DFT results

interstitial H in amorphous In-Zn oxide (In:Zn = 1:2) (156-atom sample no. 6, Fermi level at the conduction band minimum, against ½H2) was studied in DD-PBE0 (remark: a learned potential made the glass; not checked against measurements), where its E_f at the most stable site (q = +1) equals -0.88 eV and its formation energy at the most stable site in charge state -1 (hydride only at charge -1) equals 0.40 eV.
Within DD-PBE0, an O vacancy in amorphous In-Zn oxide (In:Zn = 1:5) (150-atom sample no. 1, Fermi level at the conduction band minimum, against ½O2) (remark: a learned potential made the glass; not checked against measurements; corrected for the glass's own relaxation) is found to have an E_f at the most stable site (q = +2) of 2.47 eV.
oxygen vacancy in amorphous In–Zn–O (In:Zn = 5:1) (174-atom model no. 7, EF = E_CBM, chemical potential from ½O₂) was studied in DFT-HSE06 (remark: a learned potential made the glass; not checked against measurements), where its E_f at the most stable site (q = 0) equals 2.55 eV.
H interstitial in amorphous Ga-Zn-O (Ga:Zn = 1:1) (162-atom model no. 2, EF = E_CBM, chemical potential from ½H₂) was studied in HSE06 (relaxed in HSE06) (remark: a learned potential made the glass; not checked against measurements; corrected for the glass's own relaxation), where its E_f at the most stable site (q = +1) equals -0.40 eV.
oxygen vacancy in amorphous indium–gallium–zinc oxide (In:Ga:Zn atomic ratio 1:1:4) (156-atom model no. 2, EF = E_CBM, chemical potential from ½O₂) was studied in DFT-r2SCAN (remark: a learned potential made the glass; not checked against measurements), where its E_f at the most stable site (q = 0) equals 2.91 eV.
H interstitial defect in amorphous InGaZnO₄, cooling rate = 3 K/ps (168-atom model no. 5, EF = E_CBM, chemical potential from ½H₂) was studied in HISS (remark: a learned potential made the glass; not checked against measurements), where its E_f at the most stable site (q = +1) equals -0.46 eV and its formation energy at the most stable site in charge state -1 (hydride only at charge -1) equals 0.30 eV.
Within DD-PBE0, amorphous indium gallium zinc oxide (In:Ga:Zn = 1:4:1 in atomic ratio) with interstitial hydrogen (174-atom model no. 1, EF = E_CBM, chemical potential from ½H₂) (remark: a learned potential made the glass; not checked against measurements; includes a lasting rearrangement of the glass) is found to have a defect formation energy at the lowest-energy site (q = -1, OH beside two trapped electrons) of -0.45 eV.
Within DFT-r2SCAN, an O vacancy in amorphous In-Ga oxide (In:Ga = 3:1) (180-atom sample no. 1, Fermi level at the conduction band minimum, against ½O2) (remark: a learned potential made the glass; not checked against measurements) is found to have an E_f at the most stable site (q = +2) of 1.33 eV.
Within HISS, amorphous indium gallium zinc oxide (In:Ga:Zn = 2:2:1 in atomic ratio) with interstitial hydrogen (168-atom model no. 4, EF = E_CBM, chemical potential from ½H₂) (remark: a learned potential made the glass; not checked against measurements; includes a lasting rearrangement of the glass) is found to have a defect formation energy at the lowest-energy site (q = -1, OH beside two trapped electrons) of -0.91 eV.
oxygen vacancy in amorphous In–Ga–O (In:Ga = 1:2) (180-atom model no. 1, EF = E_CBM, chemical potential from ½O₂) was studied in DFT-r2SCAN (remark: a learned potential made the glass; not checked against measurements; corrected for the glass's own relaxation), where its E_f at the most stable site (q = +2) equals 2.13 eV.
Within HSE06 (relaxed in HSE06), a-Ga₂O₃:H_i (180-atom model no. 4, EF = E_CBM, chemical potential from ½H₂) (remark: a learned potential made the glass; not checked against measurements) is found to have an E_f at the most stable site (q = +1) of -0.04 eV and a formation energy at the most stable site in charge state -1 (hydride only at charge -1) of -0.23 eV.
Within DD-PBE0, an O vacancy in amorphous In-Ga-Zn oxide (In:Ga:Zn = 1:1:2) (162-atom sample no. 7, Fermi level at the conduction band minimum, against ½O2) (remark: a learned potential made the glass; not checked against measurements) is found to have an E_f at the most stable site (q = +2) of 3.29 eV and an E_f at the most stable site (q = 0) of 2.68 eV.
Within DFT-HSE06, oxygen vacancy in amorphous indium–gallium–zinc oxide (In:Ga:Zn atomic ratio 5:1:6) (162-atom model no. 4, EF = E_CBM, chemical potential from ½O₂) (remark: a learned potential made the glass; not checked against measurements; corrected for the glass's own relaxation) is found to have an E_f at the most stable site (q = +2) of 2.14 eV and an E_f at the most stable site (q = 0) of 2.76 eV.
Within HISS, amorphous indium gallium zinc oxide (In:Ga:Zn = 2:1:1 in atomic ratio) with interstitial hydrogen (171-atom model no. 7, EF = E_CBM, chemical potential from ½H₂) (remark: a learned potential made the glass; not checked against measurements) is found to have an E_f at the most stable site (q = +1) of -0.80 eV and a formation energy at the most stable site in charge state -1 (hydride only at charge -1) of 0.41 eV.
missing oxygen atom in the amorphous In₂O₃ network (180-atom model no. 4, EF = E_CBM, chemical potential from ½O₂) was studied in HISS (remark: a learned potential made the glass; not checked against measurements), where its E_f at the most stable site (q = +2) equals 1.99 eV.
interstitial H in amorphous In-Ga-Zn oxide (In:Ga:Zn = 1:2:1) (171-atom sample no. 4, Fermi level at the conduction band minimum, against ½H2) was studied in HSE06 (relaxed in HSE06) (remark: a learned potential made the glass; not checked against measurements; includes a lasting rearrangement of the glass), where its defect formation energy at the lowest-energy site (q = -1, OH beside two trapped electrons) equals 0.44 eV.
interstitial H in amorphous In-Zn oxide (In:Zn = 2:1) (168-atom sample no. 1, Fermi level at the conduction band minimum, against ½H2) was studied in HISS (remark: a learned potential made the glass; not checked against measurements), where its E_f at the most stable site (q = +1) equals -1.16 eV and its formation energy at the most stable site in charge state -1 (hydride only at charge -1) equals 0.75 eV.
Within DD-PBE0, amorphous indium gallium zinc oxide (In:Ga:Zn = 3:1:2 in atomic ratio) with interstitial hydrogen (168-atom model no. 6, EF = E_CBM, chemical potential from ½H₂) (remark: a learned potential made the glass; not checked against measurements) is found to have an E_f at the most stable site (q = +1) of -0.76 eV and a formation energy at the most stable site in charge state -1 (hydride only at charge -1) of 0.61 eV.
H interstitial in amorphous In-Zn-O (In:Zn = 1:3) (153-atom model no. 6, EF = E_CBM, chemical potential from ½H₂) was studied in HISS (remark: a learned potential made the glass; not checked against measurements; includes a lasting rearrangement of the glass), where its defect formation energy at the lowest-energy site (q = -1, OH beside two trapped electrons) equals 0.74 eV.
oxygen vacancy in amorphous Ga–Zn–O (Ga:Zn = 1:2) (156-atom model no. 5, EF = E_CBM, chemical potential from ½O₂) was studied in HISS (remark: a learned potential made the glass; not checked against measurements), where its E_f at the most stable site (q = +2) equals 4.33 eV and its E_f at the most stable site (q = 0) equals 3.43 eV.
amorphous indium gallium zinc oxide (In:Ga:Zn = 2:3:1 in atomic ratio) with interstitial hydrogen (174-atom model no. 1, EF = E_CBM, chemical potential from ½H₂) was studied in DD-PBE0 (remark: a learned potential made the glass; not checked against measurements), where its E_f at the most stable site (q = +1) equals -0.42 eV and its formation energy at the most stable site in charge state -1 (hydride only at charge -1) equals 0.48 eV.
Within HSE06 (relaxed in HSE06), oxygen vacancy in amorphous indium–gallium–zinc oxide (In:Ga:Zn atomic ratio 10:1:1) (177-atom model no. 3, EF = E_CBM, chemical potential from ½O₂) (remark: a learned potential made the glass; not checked against measurements; corrected for the glass's own relaxation) is found to have an E_f at the most stable site (q = +2) of 0.90 eV.
Within DFT-HSE06, interstitial H in amorphous In-Zn oxide (In:Zn = 1:1) (162-atom sample no. 4, Fermi level at the conduction band minimum, against ½H2) (remark: a learned potential made the glass; not checked against measurements) is found to have a formation energy at the most stable site in charge state -1 (hydride only at charge -1) of 0.87 eV.
amorphous indium gallium zinc oxide (In:Ga:Zn = 2:1:2 in atomic ratio) with interstitial hydrogen (161-atom model no. 3, EF = E_CBM, chemical potential from ½H₂) was studied in HISS (remark: a learned potential made the glass; not checked against measurements), where its E_f at the most stable site (q = +1) equals -0.83 eV, its formation energy at the most stable site in charge state -1 (hydride only at charge -1) equals 0.55 eV and its defect formation energy at the lowest-energy site (q = -1, OH beside two trapped electrons) equals 0.11 eV.
H interstitial in amorphous Ga-Zn-O (Ga:Zn = 5:1) (174-atom model no. 6, EF = E_CBM, chemical potential from ½H₂) was studied in DD-PBE0 (remark: a learned potential made the glass; not checked against measurements), where its E_f at the most stable site (q = +1) equals -0.35 eV and its formation energy at the most stable site in charge state -1 (hydride only at charge -1) equals -0.38 eV.
oxygen vacancy in amorphous Ga–Zn–O (Ga:Zn = 1:5) (150-atom model no. 5, EF = E_CBM, chemical potential from ½O₂) was studied in DFT-HSE06 (remark: a learned potential made the glass; not checked against measurements), where its E_f at the most stable site (q = +2) equals 3.09 eV and its E_f at the most stable site (q = 0) equals 2.85 eV.
Within DD-PBE0, oxygen vacancy in amorphous indium–gallium–zinc oxide (In:Ga:Zn atomic ratio 2:1:3) (162-atom model no. 5, EF = E_CBM, chemical potential from ½O₂) (remark: a learned potential made the glass; not checked against measurements) is found to have an E_f at the most stable site (q = +2) of 2.45 eV and an E_f at the most stable site (q = 0) of 2.35 eV.
an O vacancy in amorphous In-Ga-Zn oxide (In:Ga:Zn = 3:1:1) (168-atom sample no. 7, Fermi level at the conduction band minimum, against ½O2) was studied in DFT-r2SCAN (remark: a learned potential made the glass; not checked against measurements), where its E_f at the most stable site (q = +2) equals 1.58 eV and its E_f at the most stable site (q = 0) equals 2.56 eV.